Computed values

When the reaction MoO2(acac)2* + O* → MoO2(acac)* + CH3C(O)2CHC(CH3)O* on Mo(321) precovered with 7.8 O per nm² (1.67 nm² cell, acac: acetylacetonate) is calculated with harmonic transition-state theory on optB88-vdW//rev-vdW-DF2 (remark: the same calculation in rev-vdW-DF2 missed its lab check on clean surfaces' barriers; the layer rearranges into a higher form than its reference, and a lower one may exist; only an estimate, as no saddle converged; may be too fast, as any rise to the separated fragments isn't counted), the log10 of the forward rate constant in s⁻¹ (200 °C, per site at unit coverages) is -20.6, the log10 of the forward rate constant in s⁻¹ (300 °C, per site at unit coverages) is -15.2 and the log10 of the forward rate constant in s⁻¹ (400 °C, per site at unit coverages) is -11.4. When the reaction Sc(CH3NCH2)(N(CH3)2)* → Sc(N(CH3)2)* + CH3NCH2* on Sc/Si-terminated ScSi(010) (axes c < a < b) is calculated with harmonic transition-state theory on RPBE//rev-vdW-DF2, the log10 of the forward rate constant in s⁻¹ (200 °C) is -8.5, the log10 of the forward rate constant in s⁻¹ (300 °C) is -4.7, the log10 of the forward rate constant in s⁻¹ (400 °C) is -2.0 and the log10 of the backward rate constant in s⁻¹ (300 °C, per site at unit coverages) is 7.2. We ran harmonic transition-state theory on optB88-vdW//rev-vdW-DF2 on the reaction Rh(C2H4)2(acac)* → Rh(CH3C(O)CHC(CH2)O)(C2H4)2* + H* on Rh(211) precovered with 1.7 acac per nm² (1.78 nm² cell, acac: acetylacetonate) (remark: the same calculation in rev-vdW-DF2 missed its lab check on clean surfaces' barriers; may be too fast, as any rise to the separated fragments isn't counted) and found that its log10 of the forward rate constant in s⁻¹ (200 °C) is 5.8, its log10 of the forward rate constant in s⁻¹ (300 °C) is 7.1 and its log10 of the forward rate constant in s⁻¹ (400 °C) is 8.0. We ran harmonic transition-state theory on rev-vdW-DF2 on the reaction Ru(cymene)(tmm)* → Ru(cymene)* + tmm* on Ru(0001) precovered with 1.9 tmm per nm² (1.59 nm² cell, cymene: p-cymene, tmm: trimethylenemethane) (remark: this method missed its lab check on clean surfaces' barriers; only an estimate, as no saddle converged; may be too fast, as any rise to the separated fragments isn't counted) and found that its log10 of the forward rate constant in s⁻¹ (200 °C) is -4.8, its log10 of the forward rate constant in s⁻¹ (300 °C) is -1.6, its log10 of the forward rate constant in s⁻¹ (400 °C) is 0.7 and its log10 of the reaction probability per collision from the gas (300 °C, if the layer doesn't block it) is -11.3. We ran harmonic transition-state theory on rev-vdW-DF2 on the dissociation of adsorbed MoOBr₂ into adsorbed MoBr₂ and O on Mo/Si-terminated tetragonal MoSi₂(110) (remark: this method missed its lab check on barriers) and found that its log10 of the forward rate constant in s⁻¹ (200 °C) is 3.4, its log10 of the forward rate constant in s⁻¹ (300 °C) is 5.1, its log10 of the forward rate constant in s⁻¹ (400 °C) is 6.4 and its log10 of the backward rate constant in s⁻¹ (300 °C, per site at unit coverages) is 7.5. We ran harmonic transition-state theory on optB88-vdW//rev-vdW-DF2 on the elementary step Ni(CH₃N(CH₂)CH₂CH₂N(CH₃)CH₃)Cl₂* → NiCl₂* + CH₃N(CH₂)CH₂CH₂N(CH₃)CH₃* over Al–Ni-terminated NiAl(110) (remark: the same calculation in rev-vdW-DF2 missed its lab check on barriers) and found that its log10 of the forward rate constant in s⁻¹ (200 °C) is 8.1, its log10 of the forward rate constant in s⁻¹ (300 °C) is 9.0, its log10 of the forward rate constant in s⁻¹ (400 °C) is 9.6 and its log10 of the backward rate constant in s⁻¹ (300 °C, per site at unit coverages) is 9.0. We ran harmonic transition-state theory on r²SCAN+rVV10//rev-vdW-DF2 on the reaction Ta(CH3O)4(NH3)* → Ta(CH3O)3(NH3)* + CH3O* on N-terminated ε-TaN(10-11) (remark: the same calculation in rev-vdW-DF2 missed its lab check on barriers; the barrier may be too low, as DFT didn't follow the whole path) and found that its log10 of the forward rate constant in s⁻¹ (200 °C) is 9.2, its log10 of the forward rate constant in s⁻¹ (300 °C) is 9.9, its log10 of the forward rate constant in s⁻¹ (400 °C) is 10.4 and its log10 of the backward rate constant in s⁻¹ (300 °C, per site at unit coverages) is 4.9. When the reaction Al(C2H5)* + H* → Al* + C2H6* on Al-terminated D023-ZrAl3(110) is calculated with harmonic transition-state theory on r²SCAN+rVV10//rev-vdW-DF2 (remark: the same calculation in rev-vdW-DF2 missed its lab check on barriers), the log10 of the forward rate constant in s⁻¹ (200 °C, per site at unit coverages) is -7.2, the log10 of the forward rate constant in s⁻¹ (300 °C, per site at unit coverages) is -3.6, the log10 of the forward rate constant in s⁻¹ (400 °C, per site at unit coverages) is -1.1 and the log10 of the backward rate constant in s⁻¹ (300 °C, per site at unit coverages) is -4.0.